[SCAN] NiPt2Hf3Si3 (P3m1): computed minimum direct band gap = 1.557 eV
[WC] LuGaO3 (R3m): computed minimum direct band gap = 1.355 eV